DFT results

According to r2SCAN+rVV10, MoCl5 adsorbed on a full inhibitor layer of tris(dimethylamino)(methyl)silane (bound by SiMe(NMe2)3 → SiC5H15N2* + C2H6N*; 1.3 per nm²), less one molecule per cell, on bare (110) face of molybdenum (supercell area of 1.54 nm²) has a shortest distance from the molecule's Cl to the surface's Mo of 2.48 Å, a d<sub>min</sub>(Mo_mol–Mo_surf) of 2.60 Å, a precursor Mo height above the top non-hydrogen atom of the undisturbed layer of -1.6 Å and a net molecular charge in the adsorbed state (Bader partitioning) of -2.06 e.